First-principles data

Mo(110), with half a layer of O in threefold hollows (2×1), surface Mo atom (bonded to O and 10 Mo, and to C of the adsorbate; 0.9 Å below the adsorbate-free surface's top heavy atom) beside intact adsorbed 1,3-dimethylimidazol-2-ylidene, coverage 0.89 per nm²
functional: r2SCAN ΔSCF on r2SCAN+rVV10 geometries
remark: its lab check passed, but had no case like this
Mo 3d5/2 core-level binding energy relative to E_F (calibrated against one experimental peak): 228.11 eV
Mo 3d5/2 BE shift from the substrate signal: 0.21 eV
initial-state part of BE(Mo 3d5/2) − BE(substrate Mo 3d5/2): 0.38 eV
Mo 3d5/2 final-state shift vs. the substrate line: -0.17 eV